| Crystal | System | Method | Remark | Trap energy E_T − E_V for the -1/-2 transition, with respect to the a-InGa3Zn2O8 valence band [eV] |
|---|---|---|---|---|
| near-interfacial O_i defect in an a-HfO2/a-InGa3Zn2O8 stack | 5.9 Å into the amorphous InGa3Zn2O8 from interface 1, bonded to 1 Ga + 1 O + 1 Zn at charge 0, bonded to 3 Ga at charge -2 | r2SCAN | one site in one model; a metastable level in HSE06; the glass itself may hold the carrier; includes a wider rearrangement of the stack; the defect moves or rebonds away from this site; not converged with the cell's size; its depth differs with its charge; the same calculation in HSE06 missed its lab check | 0.54 |